DFT results

Q: What does r2SCAN+rVV10 give for the InCrO3 (10-11) surface in R-3 (slab thickness = 8.6 Å)?
A: The ionization potential is 5.3 eV.

Q: What does r2SCAN give for a phosphorus-on-germanium substitution (next to 1 Ge and 3 Si) in SnGeSi4 in P3m1 (1 in every 6 substituted)?
A: The lattice constant a is 3.997 Å, the lattice constant c is 19.64 Å, the mean distance from the doped site to its 4 nearest neighbours is 2.379 Å and the change in volume per atom is -0.605 %.

Q: What does r2SCAN give for the V9Ir (100) surface in C2/m (slab thickness = 12.0 Å)?
A: The density of states within about 0.2 eV of the Fermi level is 1.248 states/eV per atom.

Task: estimate the HSE06 result for the Fe4Co3 (0001) surface in R-3m (slab thickness = 11.3 Å).
Answer: calculated band gap 0.0 eV

Task: estimate the PBEsol result for CeAu4Zn2 in I4/mmm.
Answer: density of states within about 0.2 eV of the Fermi level 1.286 states/eV per atom, spin polarisation near the Fermi level 53.17 % and largest spin moment on one atom 0.462 μB

Task: estimate the PET-OMAD-S (machine-learned potential) result for the Ti6Ga2As (10-10) surface in P-62m (slab thickness = 6.0 Å).
Answer: surface energy 2.0 J/m2

Q: What does HISS give for a phosphorus-on-tellurium substitution in Sc4CuTe in P21/m (25% P substitution)?
A: The density of states within about 0.4 eV of the Fermi level is 0.610 states/eV per atom.

Q: What does r2SCAN give for Cs4Mg2Cd2SbAs3 in Fmm2?
A: The electron effective mass is 0.20 m_e.

Task: estimate the r2SCAN result for neutral hafnium on the chromium site in Hf2ZrCr2N5 in R-3m (cell size N_atoms = 40).
Answer: mean outward shift of the defect site's first shell of neighbours 0.055 Å and largest shift of a host atom 0.086 Å

Q: What does PBEsol give for the Ti3MoAl2 (10-10) surface in P-3m1 (slab thickness = 11.6 Å)?
A: The surface energy is 2.4 J/m2.

Q: What does r2SCAN give for the (110) surface of CaMgYZn in P4mm (7.6 Å film)?
A: The work function is 3.2 eV.

Task: estimate the HSE06 result for a scandium-on-yttrium substitution (next to 2 Ir and 4 Te) in Y4IrTe3 in Cmmm (1 in every 16 substituted).
Answer: density of states within about 0.4 eV of the Fermi level 0.498 states/eV per atom

Q: What does r2SCAN+D3(BJ)-ATM+SOC give for a magnesium-on-iridium substitution in NbIr3 in Pm-3m (8.33% Mg substitution)?
A: The density of states within about 0.4 eV of the Fermi level is 0.458 states/eV per atom.

Q: What does r2SCAN give for the (11-20) facet of rubidium nickel tribromide (RbNiBr3) in P63/mmc (slab thickness = 14.5 Å) (remark: not the ground state)?
A: The magnetic moment is 0.4 μB/atom.

Task: estimate the r2SCAN result for a scandium-on-titanium substitution in C11b Ti2Pd (1 in every 18 substituted).
Answer: lattice constant a 3.112 Å, lattice constant c 9.978 Å, mean distance from the doped site to its 14 nearest neighbours 2.975 Å and change in volume per atom 1.099 %

Q: What does r2SCAN+SOC give for a sodium-on-strontium substitution in SrRuIr2Ga4 in R-3m (1 in every 4 substituted) (remark: doubtful: it includes the strain energy of another functional's geometry)?
A: The substitution energy is 1.6 eV.

Q: What does PBEsol give for Mg2Zn2CdSe4Te in Cm?
A: The volume is 26 Å³/atom.

Q: What does PBEsol give for the (100) facet of barium chromate (BaCrO4) in I41/amd (slab thickness = 11.7 Å)?
A: The electron affinity is 4.5 eV.

Q: What does HSE06 give for the Sc4Ag2InAl (10-10) surface in R-3m (slab thickness = 5.6 Å) (remark: doubtful: it includes the strain energy of another functional's geometry)?
A: The surface energy is 1.3 J/m2.

Q: What does PBEsol give for a niobium-on-zirconium substitution in AlB2-type zirconium diboride in P6/mmm (1 in every 8 substituted)?
A: The substitution energy is 0.8 eV.

Q: What does PBEsol give for MgCuZn2Se4 in I-42m?
A: The formation energy is -0.6 eV/atom.

Task: estimate the HSE06 result for half-Heusler NbCoGe.
Answer: calculated smallest direct gap 1.999 eV

Task: estimate the r2SCAN result for the AgCuNiSn (010) surface in Ama2 (slab thickness = 13.4 Å).
Answer: calculated band gap 0.0 eV

Q: What does r2SCAN+rVV10+SOC give for a sheet of ruthenium monosulfide (RuS) in P4/nmm (number of layers: 1)?
A: The work function is 4.8 eV.